Q: What does LAK + Boltzmann transport with a constant mean free path give for RhSn2 (space group I4/mcm) (r2SCAN structure) (remark: not checked against measurements)?
A: The transverse Lorentz-force magnetoresistance Δρ/ρ (mean over three axes, B × MFP = 100 T nm) is 2.0 %, the transverse Lorentz-force magnetoresistance Δρ/ρ (mean over three axes, B × MFP = 1000 T nm) is 48 %, the longitudinal orbital MR (three-axis average, field × mean free path = 100 T nm) is 1.2 % and the longitudinal orbital MR (three-axis average, field × mean free path = 1000 T nm) is 17 %.